Calculations on Zn3SSe2 (P3m1) (-0.5% uniaxial strain parallel to [1-100]) with HSE06@PBE yield a calculated energy band gap of 2.47 eV. Calculations on CaSrHf2O6 (P4/mmm) (at a pressure of 12 GPa) with GW (G0W0 from PBE) yield a calculated energy band gap of 5.59 eV. Calculations on GeSn2C2 (Imm2) (at a pressure of 1 GPa) with rev-vdW-DF2 yield a calculated energy band gap of 0.00 eV. With hybrid DFT (HSE06), we obtain for InAlPSb (Pmm2) ([010]–[100] shear strain: +1.5%) a calculated energy band gap of 0.74 eV.